Calculated properties

compound, space group, system, theory, result
Li2PbGeS4, I-42m, "ε = +2.4% along [001], all other strain components zero", r2SCAN, "energy relative to the unstrained cell 1.799 meV/atom; uniaxial stress, positive in tension 1.104 GPa"
GaAl2P3, Imm2, +2% biaxial strain in the (001) plane, PBEsol, "energy relative to the unstrained cell 6.339 meV/atom; mean in-plane stress, positive in tension 2.453 GPa"
MgZn4S3Se2, R3m, "+3.6% uniaxial strain along [1-100], other dimensions held", r2SCAN, "energy relative to the unstrained cell 9.229 meV/atom; uniaxial stress, positive in tension 3.748 GPa"
Cu2CrS4, P-42m, (001) plane strained biaxially by +2%, LDA, "energy relative to the unstrained cell 5.948 meV/atom; mean in-plane stress, positive in tension 2.703 GPa"
zinc-blende BeSe, -, (111) plane strained biaxially by +2.4%, SevenNet-l3i5 (machine-learned potential), "energy relative to the unstrained cell 10.36 meV/atom; mean in-plane stress, positive in tension 3.835 GPa"
ZrS3, P21/m, -3% [010] uniaxial strain, rVV10, "energy relative to the unstrained cell 8.543 meV/atom; uniaxial stress, positive in tension -4.340 GPa"
gamma′-TaCo3, -, (111) plane strained biaxially by +1.6%, EAM (force field), "energy relative to the unstrained cell 7.672 meV/atom; mean in-plane stress, positive in tension 6.043 GPa"
SrPbF6, R-3, sheared by +6.75% between the [1-100] and [11-20] axes, r2SCAN, energy relative to the unstrained cell 2.742 meV/atom
GaAl2N3, Immm, "ε = -2.4% along [010], all other strain components zero", r2SCAN, "energy relative to the unstrained cell 7.610 meV/atom; uniaxial stress, positive in tension -11.97 GPa"
In2Ga2BAs5, I-4m2, "+4.5% uniaxial strain along [110], other dimensions held", PET-OMAD-S (machine-learned potential), "energy relative to the unstrained cell 13.22 meV/atom; uniaxial stress, positive in tension 4.083 GPa"
BeHg3S4, I-42m, +0.5% biaxial strain in the (001) plane, PBEsol, "energy relative to the unstrained cell 0.223 meV/atom; mean in-plane stress, positive in tension 0.326 GPa"
Ga5AlN2P4, P3m1, (11-20) plane strained biaxially by +1.6%, SG4, "energy relative to the unstrained cell 5.148 meV/atom; mean in-plane stress, positive in tension 3.075 GPa"
gamma′-TiCo3, -, (110) plane strained biaxially by +2.4%, PET-OMat-S (machine-learned potential), "energy relative to the unstrained cell 13.66 meV/atom; mean in-plane stress, positive in tension 7.536 GPa"
BaScLiSSe2, Cmcm, +1% biaxial strain in the (100) plane, PBEsol, "energy relative to the unstrained cell 1.497 meV/atom; mean in-plane stress, positive in tension 1.052 GPa"
SiGeCl4, Pmn21, +2% biaxial strain in the (100) plane, rVV10, "energy relative to the unstrained cell 1.408 meV/atom; mean in-plane stress, positive in tension 0.374 GPa"
Rb2CdF4, I4/mmm, -0.8% biaxial strain in the (001) plane, LDA, "energy relative to the unstrained cell 0.778 meV/atom; mean in-plane stress, positive in tension -0.912 GPa"
In5AlAs2Sb4, P3m1, -1% biaxial strain in the (0001) plane, MACE-MPA-0 (machine-learned potential), "energy relative to the unstrained cell 1.833 meV/atom; mean in-plane stress, positive in tension -0.904 GPa"
Mo3WO12, Cm, (001) plane strained biaxially by +2.4%, r²SCAN+SOC, "energy relative to the unstrained cell 4.955 meV/atom; mean in-plane stress, positive in tension 1.687 GPa"
AgInSe2, R-3m, +0.75% [1-100] uniaxial strain, HSE06, "energy relative to the unstrained cell -2.921 meV/atom; uniaxial stress, positive in tension -0.461 GPa"
rhombohedral BaTiO3, R3m, +2% biaxial strain in the (10-10) plane, r2SCAN, "energy relative to the unstrained cell 5.699 meV/atom; mean in-plane stress, positive in tension 3.760 GPa"
MgZnO2, R3m, -2% biaxial strain in the (0001) plane, rigid-ion Morse (force field), "energy relative to the unstrained cell 7.154 meV/atom; mean in-plane stress, positive in tension -4.918 GPa"
CoNi3Si8, Pm-3m, -0.75% [110] uniaxial strain, GFN1-xTB (tight binding), "energy relative to the unstrained cell 0.152 meV/atom; uniaxial stress, positive in tension -0.498 GPa"
GaAlN2, Pmn21, -1.5% biaxial strain in the (001) plane, PET-OMat-S (machine-learned potential), "energy relative to the unstrained cell 6.957 meV/atom; mean in-plane stress, positive in tension -6.811 GPa"
delafossite LaCuO2, R-3m, "ε = +3% along [11-20], all other strain components zero", LDA, "energy relative to the unstrained cell 8.146 meV/atom; uniaxial stress, positive in tension 4.930 GPa"